- double perovskite MoZnBa2O6: r2SCAN+rVV10 volume-normalised total infrared band strength in the range 770–1250 cm⁻¹ 0.00 km/mol per Å³